Pt3TiCa2Si4 (space group C222) was studied in PBEsol, where its density of states within about 0.4 eV of the Fermi energy equals 0.483 states/eV per atom.
Within LDA, osmium-site iridium in Os3UB2 (space group P6/mmm) (16.7% Ir substitution) is found to have a density of states within about 0.4 eV of the Fermi energy of 0.888 states/eV per atom, a net μ_spin per cell of 0.000 Bohr magnetons and a maximum local spin moment of 0.000 Bohr magnetons.
Molybdenum-site gold (site 2 of 2) in molybdenum mononitride (space group P6_3/mmc) (1/16 substitution) was studied in r²SCAN+SOC, where its density of states within about 0.4 eV of the Fermi energy equals 0.417 states/eV per atom.
Within PBEsol, a neutral vacancy on the palladium sublattice in NiPdCo2 (space group I-4m2) (calculated in a cell of 32 atoms) is found to have a density of states within about 0.4 eV of the Fermi energy of 1.181 states/eV per atom, a spin polarization near the Fermi level of -70.35 %, a net μ_spin per cell of 35.93 Bohr magnetons and a maximum local spin moment of 1.877 Bohr magnetons.